Calculated properties

| Compound | Space group | System | Functional | Remark | Result |
|---|---|---|---|---|---|
| InGa2As3 | R3 | - | DFT (PBEsol) | - | lattice constant a 7.087 Å; lattice constant c 20.24 Å |
| Al2GaP2As(11-20) surface | P3m1 | film thickness 3.9 Å | r2SCAN meta-GGA | - | surface energy 0.73 J/m² |
| InGaAsBi(11-20) surface | R3m | film thickness 11.0 Å | r2SCAN+D4 | - | electron affinity 4.01 eV |
| GaAl3As2P2 | Pm | - | SevenNet-0 (machine-learned potential) | - | bulk modulus 78 GPa |
| AlGaSb2 | P-4m2 | - | r2SCAN meta-GGA | - | volume 29.2 Å³ per atom |
| B20 MnGe | - | - | DFT (PBEsol) | doubtful | density of states within about 0.2 eV of the Fermi level 0.629 states/eV per atom |
| cubic GaP | - | neutral antisite phosphorus on the gallium sublattice, supercell size: 32 atoms, chemical potential limit: P-rich | PET-OMat-S+D3(BJ) (machine-learned potential) | - | formation energy 1.74 eV |
| MnGeCl6 | R3 | sheet, 2 layers | DFT-LDA | - | magnetic moment 0.62 μB per atom |
| SrZnNF | P4/nmm | - | DFT (PBEsol) | - | lattice constant a 3.660 Å; lattice constant c 8.370 Å |
| V2Al5(1 0 0) surface | P4/mbm | film thickness 13.4 Å | revPBE | doubtful: it includes the strain energy of another functional's geometry | surface energy 1.95 J/m² |
| Pb3CdSn2Te4Se2 | Cmmm | - | DFT (PBEsol) | - | mean distance from Se to its 6 nearest neighbours 3.094 Å |
| MnBiSbTe4 | R3m | - | r2SCAN meta-GGA | - | calculated band gap 0.29 eV |